[r²SCAN+D3(BJ)] P₂Te₃ (space group No. 12): a-axis length = 6.759 angstrom, unit-cell parameter b = 3.894 angstrom, lattice constant c = 10.10 angstrom, density = 5.697 g/cm^3, mean NN distance = 2.753 angstrom, P–neighbour distance averaged over the 6 closest atoms = 2.791 angstrom